Simulation summary

The recoil ejection of Ge from the surface of Si₀.₅Ge₀.₅(100)-2×1 passivated with one hydrogen atom per dimer atom (Ge kicked along the outward surface normal, bonded to the surface by 3 Ge-Ge and 1 Ge-Si bonds, 2.66 Å beneath the topmost atom, 1.22 nm² supercell, T = 0 K) was studied in r²SCAN molecular dynamics (remark: not checked against measurements), where its outward E_kin of Ge after escape (estimate for 11.21 eV recoil) equals 0.38 eV.